Calculated properties

GaCrSe3 (space group Cmc2_1), 300 K by r2SCAN+rVV10 -> third- to second-order force ratio F3/F2 in percent at classical thermal displacements 17, percentage share of four-phonon interactions in the scattering of heat-conducting phonons 5, wave-like tunneling share of κL in percent 0.00
ErOF (space group R-3m), 300 K by DFT-r2SCAN -> third- to second-order force ratio F3/F2 in percent at classical thermal displacements 15, percentage share of four-phonon interactions in the scattering of heat-conducting phonons 5, wave-like tunneling share of κL in percent 5
CuCo4AlSe8 (space group F-43m), 600 K by DFT-r2SCAN -> third- to second-order force ratio F3/F2 in percent at classical thermal displacements 21, percentage share of four-phonon interactions in the scattering of heat-conducting phonons 8, wave-like tunneling share of κL in percent 4
rhombohedral YOCl, 600 K by r2SCAN+rVV10 -> third- to second-order force ratio F3/F2 in percent at classical thermal displacements 21, percentage share of four-phonon interactions in the scattering of heat-conducting phonons 8, wave-like tunneling share of κL in percent 3
Cd5TeS4 (space group I-4m2), 300 K by r2SCAN+rVV10 -> third- to second-order force ratio F3/F2 in percent at classical thermal displacements 24, percentage share of four-phonon interactions in the scattering of heat-conducting phonons 28, wave-like tunneling share of κL in percent 3
TmPO4 (space group I41/amd), at 600 K by DFT-r2SCAN -> third- to second-order force ratio F3/F2 in percent at classical thermal displacements 18, percentage share of four-phonon interactions in the scattering of heat-conducting phonons 9, wave-like tunneling share of κL in percent 6
L12 TiPd3 (space group Pm-3m), 600 K by DFT-r2SCAN -> third- to second-order force ratio F3/F2 in percent at classical thermal displacements 24, percentage share of four-phonon interactions in the scattering of heat-conducting phonons 16, wave-like tunneling share of κL in percent 7
NiP2O7 (space group P2_1), 600 K by r2SCAN+U -> third- to second-order force ratio F3/F2 in percent at classical thermal displacements 19, percentage share of four-phonon interactions in the scattering of heat-conducting phonons 30, wave-like tunneling share of κL in percent 27
YVSe4 (space group P-1), 600 K by r2SCAN+rVV10 -> third- to second-order force ratio F3/F2 in percent at classical thermal displacements 25, percentage share of four-phonon interactions in the scattering of heat-conducting phonons 14, wave-like tunneling share of κL in percent 16
BaDy2PdO5 (space group P4/mbm), at 300 K by DFT-r2SCAN -> third- to second-order force ratio F3/F2 in percent at classical thermal displacements 15, percentage share of four-phonon interactions in the scattering of heat-conducting phonons 9, wave-like tunneling share of κL in percent 14
Co2B2O5 (space group P-1), at 300 K by r2SCAN+U -> third- to second-order force ratio F3/F2 in percent at classical thermal displacements 13, percentage share of four-phonon interactions in the scattering of heat-conducting phonons 9, wave-like tunneling share of κL in percent 7
BaMg2Sb2 (space group I4/mmm), 600 K by r2SCAN+rVV10 -> third- to second-order force ratio F3/F2 in percent at classical thermal displacements 29, percentage share of four-phonon interactions in the scattering of heat-conducting phonons 26, wave-like tunneling share of κL in percent 9
Gd6WO12 (space group R-3), 300 K by DFT-r2SCAN -> third- to second-order force ratio F3/F2 in percent at classical thermal displacements 15, percentage share of four-phonon interactions in the scattering of heat-conducting phonons 8, wave-like tunneling share of κL in percent 11
EuPSe3 (space group P2_1/c), 300 K by r2SCAN+rVV10 -> third- to second-order force ratio F3/F2 in percent at classical thermal displacements 19, percentage share of four-phonon interactions in the scattering of heat-conducting phonons 6, wave-like tunneling share of κL in percent 10
Zn4TeSe2S (space group I-42m), 600 K by DFT-r2SCAN -> third- to second-order force ratio F3/F2 in percent at classical thermal displacements 30, percentage share of four-phonon interactions in the scattering of heat-conducting phonons 24, wave-like tunneling share of κL in percent 3
BiScSe3 (space group R3m), at 600 K by r2SCAN+rVV10 -> third- to second-order force ratio F3/F2 in percent at classical thermal displacements 26, percentage share of four-phonon interactions in the scattering of heat-conducting phonons 11, wave-like tunneling share of κL in percent 8
Ba3Si4P6 (space group P2_1/m), 300 K by DFT-r2SCAN -> third- to second-order force ratio F3/F2 in percent at classical thermal displacements 17, percentage share of four-phonon interactions in the scattering of heat-conducting phonons 17, wave-like tunneling share of κL in percent 14
PbHfO3 (space group Pbam), 300 K by DFT-r2SCAN -> third- to second-order force ratio F3/F2 in percent at classical thermal displacements 14, percentage share of four-phonon interactions in the scattering of heat-conducting phonons 23, wave-like tunneling share of κL in percent 57
ZnInGaSe3S (space group P1), 600 K by r2SCAN+rVV10 -> third- to second-order force ratio F3/F2 in percent at classical thermal displacements 27, percentage share of four-phonon interactions in the scattering of heat-conducting phonons 16, wave-like tunneling share of κL in percent 3
Ga2SeS2 (space group Cc), 600 K by DFT-r2SCAN -> third- to second-order force ratio F3/F2 in percent at classical thermal displacements 25, percentage share of four-phonon interactions in the scattering of heat-conducting phonons 20, wave-like tunneling share of κL in percent 5
BaLa2Se4 (space group Pnma), 600 K by r2SCAN+rVV10 -> third- to second-order force ratio F3/F2 in percent at classical thermal displacements 26, percentage share of four-phonon interactions in the scattering of heat-conducting phonons 15, wave-like tunneling share of κL in percent 29
Na3GaB4O9 (space group P2_1/m), 300 K by DFT-r2SCAN -> third- to second-order force ratio F3/F2 in percent at classical thermal displacements 13, percentage share of four-phonon interactions in the scattering of heat-conducting phonons 9, wave-like tunneling share of κL in percent 12
SnNb2O6 (space group C2/c), 300 K by DFT-r2SCAN -> third- to second-order force ratio F3/F2 in percent at classical thermal displacements 14, percentage share of four-phonon interactions in the scattering of heat-conducting phonons 17, wave-like tunneling share of κL in percent 25
ScPSe4 (space group C2/m), 300 K by r2SCAN+rVV10 -> third- to second-order force ratio F3/F2 in percent at classical thermal displacements 18, percentage share of four-phonon interactions in the scattering of heat-conducting phonons 12, wave-like tunneling share of κL in percent 6